With HSE06 + transition-state theory with a kT/h prefactor, we obtain for a three-coordinated Si dangling-bond site (all three neighbours O) near the interface of SiO₂ on a Si(001) substrate, interface model 2 (2.6 Å into the amorphous SiO2 from interface 1, total charge +1, reaction: Si-H → bare Si + H on a nearby anion) (remark: one path at one site in one model; the products have a lower arrangement; this method missed its lab check) a log10 of the zero-point-corrected reverse rate per second (at 125 °C) of 5.9 and a log10 of the zero-point-corrected reverse rate per second (at 400 °C) of 9.0.
Calculations on a Si dangling bond (backed by two Si and one Ge, a model of the Pb1 centre) near the interface of SiO₂ on pseudomorphic Si₀.₅Ge₀.₅(001) with the in-plane lattice constant of Si (1.0 Å into the Si0.5Ge0.5 from interface 1, total charge 0, reaction: Si• + H2O → Si-OH + H) with LC-ωPBE + transition-state theory with a kT/h prefactor (remark: one path at one site in one model; the bonds that change differ from those named; the released atom ends up bonded, not free; an end point may not be fully relaxed; the products have a lower arrangement; the end differs between HSE06 and r2SCAN; not checked against measurements) yield a log10 of the zero-point-corrected reverse rate per second (at 125 °C) of -2.9 and a log10 of the zero-point-corrected reverse rate per second (at 400 °C) of 3.8.
Calculations on a Si dangling bond (backed by three O) near the interface of SiO2 on the polar faces of 4H-SiC (4.6 Å into the amorphous SiO2 from interface 1, the Si face, (0001), of 4H-SiC against SiO2, total charge +1, reaction: Si-H → bare Si + H on a nearby anion) with HSE06 + transition-state theory with a kT/h prefactor (remark: one path at one site in one model; the products have a lower arrangement; this method missed its lab check) yield a log10 of the zero-point-corrected reverse rate per second (at 125 °C) of 6.7 and a log10 of the zero-point-corrected reverse rate per second (at 400 °C) of 9.5.
Calculations on silicon dangling bond with two Si neighbors and one O neighbor, near the interface between Si(001) and Al₂O₃ (0.6 Å into the Si from interface 2, the lower (001) face of Si against Al2O3, total charge 0, reaction: Si• + NH3 → Si-NH2 + H) with r²SCAN + transition-state theory with a kT/h prefactor (remark: one path at one site in one model; the bonds that change differ from those named; the released atom ends up bonded, not free; not checked against measurements) yield a log10 of the zero-point-corrected reverse rate per second (at 125 °C) of 0.8 and a log10 of the zero-point-corrected reverse rate per second (at 400 °C) of 6.0.
Calculations on a regular O atom near the interface of SiO2 on Si0.75Ge0.25(001) strained to Si (0.5 Å into the amorphous SiO2 from interface 1, total charge +1, reaction: H in a bond of the channel → H on the interface's O) with r²SCAN + transition-state theory with a kT/h prefactor (remark: one path at one site in one model; not checked against measurements) yield a log10 of the zero-point-corrected reverse rate per second (at 125 °C) of -0.6 and a log10 of the zero-point-corrected reverse rate per second (at 400 °C) of 5.1.
With HISS + transition-state theory with a kT/h prefactor, we obtain for a regular In-O bond in the near-interface region of Al₂O₃ on the cation-terminated (001) surface of In₀.₅Ga₀.₅As (0.5 Å into the amorphous Al2O3 from interface 1, the upper cation-terminated (001) face of In0.5Ga0.5As against Al2O3, total charge 0, reaction: among the atoms of In-O + HF, a step that breaks In-O and F-H and forms O-H) (remark: one path at one site in one model; a more direct path may be much lower; not checked against measurements) a log10 of the zero-point-corrected reverse rate per second (at 125 °C) of -1.4 and a log10 of the zero-point-corrected reverse rate per second (at 400 °C) of 4.7.
With HISS + transition-state theory with a kT/h prefactor, we obtain for a pristine Hf–O bond near the a-HfO₂/a-SiO₂ interface (structural model 2) (0.9 Å into the amorphous HfO2 from interface 1, total charge 0, reaction: among the atoms of Hf-O + H2, a step that breaks Hf-O and H-H and forms Hf-O, Hf-H, Hf-O and O-H) (remark: one path at one site in one model; a more direct path may be much lower; may include a change elsewhere in the stack; the end differs between HSE06 and r2SCAN; not checked against measurements) a log10 of the zero-point-corrected reverse rate per second (at 125 °C) of 6.3 and a log10 of the zero-point-corrected reverse rate per second (at 400 °C) of 9.3.
With r²SCAN+rVV10 + transition-state theory with a kT/h prefactor, we obtain for a vacant O site near the amorphous HfO₂/monolayer WS₂ interface (6.1 Å into the amorphous HfO2 from interface 1, total charge 0, reaction: the O vacancy + H2 → 2 H on its cations) (remark: one path at one site in one model; the H2 is bound to the site; not checked against measurements) a log10 of the zero-point-corrected reverse rate per second (at 125 °C) of -6.3 and a log10 of the zero-point-corrected reverse rate per second (at 400 °C) of 1.8.